VAg2CsSeS3 (space group Pna21, orthorhombic) | r2SCAN+rVV10 | modulus of elasticity in shear 9 GPa | elastic modulus (E) 24 GPa
V7Te (space group F4132, cubic) | r²SCAN | modulus of elasticity in shear 91 GPa | elastic modulus (E) 234 GPa
Cu4Si (space group Cmcm, orthorhombic) | r²SCAN | modulus of elasticity in shear 51 GPa | elastic modulus (E) 139 GPa
Pb2CdS3 (space group P21/m) | r2SCAN+rVV10 | modulus of elasticity in shear 27 GPa | elastic modulus (E) 71 GPa
Ga3Ni2Li2 (space group R-3m, rhombohedral) | r²SCAN | modulus of elasticity in shear 58 GPa
CoScSi (space group Pnma, orthorhombic) | GGA-PBEsol | modulus of elasticity in shear 84 GPa | elastic modulus (E) 213 GPa
AuSbF6 (space group P-1) | r2SCAN+rVV10 | modulus of elasticity in shear 8 GPa | elastic modulus (E) 22 GPa
Ga2CoMg2 (space group I4/mmm, tetragonal) | r²SCAN | modulus of elasticity in shear 26 GPa | elastic modulus (E) 70 GPa
Ga2Pt3Er (space group P63/mmc, hexagonal) | r²SCAN | modulus of elasticity in shear 63 GPa | elastic modulus (E) 168 GPa
V2FeMgO8 (space group P-1, triclinic) | r2SCAN+U | modulus of elasticity in shear 51 GPa | elastic modulus (E) 126 GPa
Cu2TlTe2 (space group I4/mmm, tetragonal) | GGA-PBEsol | modulus of elasticity in shear 17 GPa | elastic modulus (E) 45 GPa
KTaSe2 (space group P63/mmc) | r2SCAN+rVV10 | modulus of elasticity in shear 43 GPa | elastic modulus (E) 107 GPa
BeZn2Te3 (space group Cmc21, orthorhombic) | r2SCAN+rVV10 | modulus of elasticity in shear 30 GPa | elastic modulus (E) 75 GPa
WHf7O16 (space group P1, triclinic) | r²SCAN | modulus of elasticity in shear 119 GPa | elastic modulus (E) 305 GPa
RaFrSiPN4 (space group Cmc21, orthorhombic) | r2SCAN+D4 | modulus of elasticity in shear 30 GPa | elastic modulus (E) 75 GPa
LiNiCuZnSb2 (space group I212121) | r²SCAN | modulus of elasticity in shear 37 GPa | elastic modulus (E) 96 GPa
ThAl2SrO6 (space group P4/mmm, tetragonal) | r²SCAN | modulus of elasticity in shear 139 GPa | elastic modulus (E) 342 GPa
Ag8Mn7HfF48 (space group P-1) | r2SCAN+U | modulus of elasticity in shear 16 GPa | elastic modulus (E) 42 GPa
TaNbN2 (space group Imm2) | r²SCAN | modulus of elasticity in shear 245 GPa | elastic modulus (E) 594 GPa
orthorhombic Cu2GeSe3 (space group Imm2) | r²SCAN | modulus of elasticity in shear 29 GPa | elastic modulus (E) 76 GPa
Al3GaTe6 (space group P1, triclinic) | r2SCAN+rVV10 | modulus of elasticity in shear 20 GPa | elastic modulus (E) 48 GPa
CsHf4Ge4Te4 (space group Cmmm) | r2SCAN+rVV10 | modulus of elasticity in shear 28 GPa | elastic modulus (E) 69 GPa
Ir4MnW3 (space group P2/m, monoclinic) | r²SCAN | modulus of elasticity in shear 157 GPa | elastic modulus (E) 404 GPa
T2-MgAl2C2 (space group P-3m1) | r²SCAN | modulus of elasticity in shear 101 GPa | elastic modulus (E) 245 GPa
hexagonal Bi2Ge2Te5 (space group P-3m1) | r2SCAN+rVV10 | modulus of elasticity in shear 24 GPa | elastic modulus (E) 59 GPa
Al3Be3Cu4YCa (space group C2, monoclinic) | r²SCAN | modulus of elasticity in shear 68 GPa | elastic modulus (E) 167 GPa
SrAl4O7 (space group P63/m) | r²SCAN | modulus of elasticity in shear 95 GPa | elastic modulus (E) 240 GPa
Fe5CoN6 (space group C2, monoclinic) | r²SCAN | modulus of elasticity in shear 57 GPa | elastic modulus (E) 153 GPa
Pt9Y2La (space group R-3m, rhombohedral) | r²SCAN | modulus of elasticity in shear 63 GPa | elastic modulus (E) 170 GPa
Pt8CuAg13Au2 (space group Cm) | r²SCAN | modulus of elasticity in shear 42 GPa | elastic modulus (E) 116 GPa
Ca3MgTeSe3 (space group P4/mmm) | r2SCAN+rVV10 | modulus of elasticity in shear 36 GPa | elastic modulus (E) 87 GPa
LuCuO3 (space group Pnma) | r2SCAN+U | modulus of elasticity in shear 70 GPa | elastic modulus (E) 183 GPa